Computed values

1. K3NdAs2S8 (C2/c, #15): r2SCAN+rVV10 crystal density 2.91 g cm⁻³, E_hull (compound itself excluded from the hull) -7 meV per atom